Computed values

trigonal Hf3NbGa2N2 (P3m1, no. 156) by AM05 → DOS near EF (about ±0.2 eV) 0.436 states/eV per atom
tolovkite (IrSbS) (P213) by DD-r2SCANH → calculated smallest valence-to-conduction band gap at the same k-point 2.257 eV
tetragonal RuPd2NiGe2 (P-4m2, no. 115) by SevenNet-l3i5 (machine-learned potential) → C44 24.36 GPa, Poisson's ratio (Voigt–Reuss–Hill average) 0.411, vL (polycrystal) 4.518 km/s, vt (polycrystal) 1.760 km/s, Debye temperature ΘD from the average sound velocity 242.3 K
CsAlSi (P-6m2) by optB88-vdW → lowest zone-center optical phonon frequency (negative if imaginary) 73.27 1/cm